Computed values

| Compound | Symmetry | System | Functional | Defect formation enthalpy ΔH_f [eV] |
|---|---|---|---|---|
| ordered CdSe0.8S0.2 | Cmc21 | neutral vacant cadmium site, Cd-rich chemical potentials | r2SCAN+rVV10 | 3.76 |
| CaNb2O6 | C2/m | neutral O vacancy, O-rich | DFT-r2SCAN | 5.77 |
| layered perovskite Nb2Sr2O7 | Cmc21 | neutral vacant niobium site, Nb-rich chemical potentials | DFT-r2SCAN | 13.53 |
| Ag2HgGeTeSe3 | Cm | neutral Ag vacancy, Ag-rich | r2SCAN+rVV10 | 0.32 |
| TaRuSi | Ima2 | neutral Ta vacancy, Ta-rich | DFT-r2SCAN | 1.25 |
| MgCdZn2Se4 (magnesium cadmium zinc selenide) | I-42m | neutral vacant selenium site, Se-rich chemical potentials | DFT-HSE06 | 3.56 |
| Cu2CdSnS4 (copper cadmium tin sulfide) | Pmn21 | neutral vacant copper site, Cu-rich chemical potentials | DFT-r2SCAN | 0.64 |
| chalcopyrite AlCuTe2 | - | neutral vacant tellurium site, Te-rich chemical potentials | r2SCAN+rVV10 | 3.23 |